First-principles data

CaCN$_2$(01$\bar{1}$2) deposited on InSe(0001) (P6$_3$/mmc) was studied in r2SCAN+rVV10 with HSE06 band edges, where its valence band offset of CaCN$_2$ with respect to InSe equals 0.00972 eV and its conduction band offset of CaCN$_2$ with respect to InSe equals 3.74 eV. Within r2SCAN+rVV10, Pmmn Ag3Sn(100) on Fm-3m CoSi2(110) is found to have a work of separation of 2.23 J m-2, a shortest distance across the interface of 2.47 angstrom and a work function difference (Ag$_3$Sn minus CoSi$_2$) of -0.552 eV. SiC(100) (F$\bar{4}$3m) deposited on SrS(100) was studied in r2SCAN+rVV10 with HSE06 band edges, where its valence band offset of SiC with respect to SrS equals 1.19 eV and its conduction band offset of SiC with respect to SrS equals -5.58e-05 eV. an AlP(110)/SrHCl(101) stack was studied in r2SCAN+rVV10, where its work of separation equals 0.818 J m-2, its shortest distance across the interface equals 1.68 angstrom and its interface dipole equals 0.966 eV. Within r2SCAN+rVV10, a Pt(100)/Ir$_2$P(100) stack is found to have a work of separation of 5.61 J m-2, a shortest distance across the interface of 2.76 angstrom and a work function difference (Pt minus Ir$_2$P) of 0.660 eV. Within HSE06 + SOC, the Ga$_{0.5625}$Al$_{0.4375}$P–GaP heterointerface, strained to GaP (001) is found to have a conduction band offset of GaP with respect to Ga0.5625Al0.4375P of 0.256 eV, a valence band offset of Ga0.5625Al0.4375P with respect to GaP of -0.254 eV, a calculated band gap E$_g$ of Ga0.5625Al0.4375P of 2.22 eV and a calculated band gap E$_g$ of GaP of 2.22 eV. a CoPt(100)/MgAl$_2$Se$_4$(0001) stack was studied in r2SCAN+rVV10 (remark: this method failed a lab check: work of separation), where its work of separation equals 0.851 J m-2. a Na(110)/MgB$_2$(10$\bar{1}$1) stack was studied in r2SCAN+rVV10, where its work of separation equals 1.02 J m-2, its shortest distance across the interface equals 2.68 angstrom and its work function difference (Na minus MgB$_2$) equals -0.633 eV.